Calculated properties

Q: What does r2SCANh give for monoclinic CdHg3Se3Te in Cm?
A: The volume is 30.6 Å³ per atom.

Q: What does PBEsol give for Ca2MoSeO8 in I-4?
A: The volume is 12.6 Å³ per atom.

Q: What does r²SCAN give for orthorhombic SrPbHf2S5O in Imm2?
A: The volume is 22.0 Å³ per atom.

Task: estimate the PET-MAD-S 1.6 (machine-learned potential) result for tetragonal YNbGa in P4/nmm.
Answer: volume 22.1 Å³ per atom

Q: What does r²SCAN give for cubic Ta6GaSb in Pm-3?
A: The volume is 17.8 Å³ per atom.

Task: estimate the SCAN+rVV10 result for hexagonal TeS in P6_3mc.
Answer: volume 37.8 Å³ per atom

Task: estimate the PET-MAD-S 1.6 (machine-learned potential) result for rhombohedral BeCdSSe in R3m.
Answer: volume 21.0 Å³ per atom

Q: What does HSE06 give for NiPd2In3 in P-3m1?
A: The volume is 16.8 Å³ per atom.